Formula, Case, Functional, Work function [eV]
BiPd5Se2, "indium at the bismuth position in a sheet, 1 in 4", BEEF-vdW, 5.02